{"compound": "film of fcc Cu(100) on tetragonal YSi₂(001)", "method": "r2SCAN+rVV10", "work of separation [J/m²]": 2.73, "shortest distance across [Å]": 2.22, "contact potential [eV]": 0.0445}
{"compound": "Fm-3m Al(100) on Fd-3m CoAl2O4(100), fit 2", "method": "r2SCAN+rVV10", "remark": "this method failed a lab check: work of separation", "work of separation [J/m²]": 2.13}
{"compound": "film of body-centered cubic Mo(100) on face-centered cubic Pd(100), coincidence cell 2", "method": "r2SCAN+rVV10", "work of separation [J/m²]": 4.71, "shortest distance across [Å]": 2.49, "contact potential [eV]": -1.05}
{"compound": "P-3m1 SnS2(0001) on P-3m1 SrMg2N2(0001)", "method": "r2SCAN+rVV10", "work of separation [J/m²]": 0.757, "shortest distance across [Å]": 2.62, "interface dipole [eV]": 1.68}
{"compound": "film of face-centered cubic Pt(100) on trigonal Pr₂O₂S(011̄1)", "method": "r2SCAN+rVV10", "remark": "this method failed a lab check: work of separation", "work of separation [J/m²]": 1.74}
{"compound": "film of cubic SrZrO₃(100) on 2H delafossite AgAlO₂(101̄0), coincidence cell 2", "method": "r2SCAN+rVV10", "work of separation [J/m²]": 0.953, "shortest distance across [Å]": 2.18, "interface dipole [eV]": -0.285}
{"compound": "Sn(100) on CeO2(110) (fluorite structure)", "method": "r2SCAN+rVV10", "remark": "this method failed a lab check: a work of adhesion's change between two substrates", "work of separation [J/m²]": 1.15, "work of adhesion (at most twice the metal's surface energy) [J/m²]": 1.15}
{"compound": "film of tetragonal RbN₃(112) on hexagonal MoSe₂(0001)", "method": "r2SCAN+rVV10", "work of separation [J/m²]": 0.264, "shortest distance across [Å]": 3.31, "interface dipole [eV]": -0.503}
{"compound": "film of pyrite CoS₂(100) on full-Heusler Co₂FeAl(100)", "method": "r2SCAN+rVV10", "work of separation [J/m²]": 2.83, "shortest distance across [Å]": 2.12, "contact potential [eV]": 0.730}
{"compound": "R-3m AgScO2(01-12) on F-43m CdTe(100)", "method": "r2SCAN+rVV10", "work of separation [J/m²]": 0.632, "shortest distance across [Å]": 2.26, "interface dipole [eV]": -0.587}
{"compound": "film of face-centered cubic Au(100) on tetragonal BaS₃(100)", "method": "r2SCAN+rVV10", "remark": "this method failed a lab check: work of separation", "work of separation [J/m²]": 0.954}
{"compound": "film of B3 BeTe(100) on tetragonal Ba₂OTe(001)", "method": "r2SCAN+rVV10", "work of separation [J/m²]": 0.543, "shortest distance across [Å]": 2.48, "interface dipole [eV]": 2.46}